Computed values

formula, case, theory, remark, "log10 of the relative uptake rate, Si3N4 vs. SiO2, at 250 °C", "log10 of the relative uptake rate, Si3N4 vs. SiO2, at 350 °C"
amorphous Si3N4 bearing 4.3 NH2 and 4.3 NH nm⁻² compared with amorphous SiO2 bearing 4.1 OH nm⁻², "initial uptake of bis(acetylacetonato)dicarbonylruthenium with no inhibitor, precursor pressure of 10 Pa", transition-state theory on optB88-vdW//r2SCAN+rVV10 (no better than guessing on published processes), "r2SCAN+rVV10 missed its lab check on sticking probabilities; first steps on ideal surfaces, not a film's selectivity; one patch of a glass that a learned potential made; the slab has a lower form; this approach missed its lab check on selectivity; uptake on Si3N4 may be too low; uptake on SiO2 is rough", -0.3, -0.2